Calculated properties

[r2SCAN] CoIr2 (space group #12): NN Ir–Ir separation = 2.57 Å, NN Co–Co separation = 2.60 Å, first-neighbor distance r(Co–Ir) = 2.61 Å
[r2SCAN] Ca2VO4Br (space group Pbcm): first-neighbor distance r(V–O) = 1.70 Å, first-neighbor distance r(Ca–O) = 2.37 Å, first-neighbor distance r(Ca–Br) = 3.00 Å
[r2SCAN+rVV10] ZrSnBr6 (space group #12): first-neighbor distance r(Zr–Br) = 2.62 Å, first-neighbor distance r(Sn–Br) = 2.93 Å
[r2SCAN] Rb6TcF12 (space group #2): first-neighbor distance r(Tc–F) = 1.86 Å, first-neighbor distance r(Rb–F) = 2.62 Å
[r2SCAN] V2IrB2 (space group #58): NN B–B separation = 1.78 Å, first-neighbor distance r(Ir–B) = 2.15 Å, first-neighbor distance r(V–B) = 2.24 Å
[r2SCAN] Cs2K3IrO6 (space group #12): first-neighbor distance r(Ir–O) = 1.90 Å, first-neighbor distance r(K–O) = 2.57 Å, first-neighbor distance r(Cs–O) = 2.92 Å
[r2SCAN] Sc11Mg9Pt4 (space group Cmmm): first-neighbor distance r(Sc–Pt) = 2.68 Å, first-neighbor distance r(Mg–Pt) = 2.95 Å, NN Mg–Mg separation = 3.03 Å, first-neighbor distance r(Sc–Mg) = 3.04 Å
[r2SCAN] Pt2Cu3Ga (space group #15): NN Cu–Cu separation = 2.35 Å, first-neighbor distance r(Cu–Ga) = 2.38 Å, first-neighbor distance r(Pt–Cu) = 2.67 Å
[r2SCAN] Na2AgP2O7 (space group #15): first-neighbor distance r(P–O) = 1.50 Å, first-neighbor distance r(Ag–O) = 2.10 Å, first-neighbor distance r(Na–O) = 2.30 Å
[r2SCAN+rVV10] C12H16N2O4 (space group #2): first-neighbor distance r(H–N) = 1.01 Å, first-neighbor distance r(C–H) = 1.08 Å, first-neighbor distance r(C–O) = 1.22 Å, first-neighbor distance r(O–N) = 1.23 Å, first-neighbor distance r(C–N) = 1.33 Å, NN C–C separation = 1.36 Å
[r2SCAN] HfNi4Ag (space group #216): NN Ni–Ni separation = 2.38 Å, first-neighbor distance r(Hf–Ni) = 2.80 Å, first-neighbor distance r(Ni–Ag) = 2.80 Å
[r2SCAN+rVV10] C9H3N3 (space group #4): first-neighbor distance r(C–H) = 1.08 Å, first-neighbor distance r(C–N) = 1.15 Å, NN C–C separation = 1.40 Å
[r2SCAN+U] PbMo(BO3)2 (space group R-3): first-neighbor distance r(B–O) = 1.38 Å, first-neighbor distance r(Mo–O) = 2.04 Å, first-neighbor distance r(Pb–O) = 2.56 Å
[r2SCAN+U] ErNiO3 perovskite (space group #14): first-neighbor distance r(Ni–O) = 1.88 Å, first-neighbor distance r(Er–O) = 2.21 Å
[r2SCAN] NiIrAs (space group #129): first-neighbor distance r(Ir–As) = 2.35 Å, first-neighbor distance r(Ni–As) = 2.36 Å
[r2SCAN] Ca2YRuO6 (space group #7): first-neighbor distance r(Ru–O) = 1.94 Å, first-neighbor distance r(Ca–O) = 2.23 Å, first-neighbor distance r(Y–O) = 2.24 Å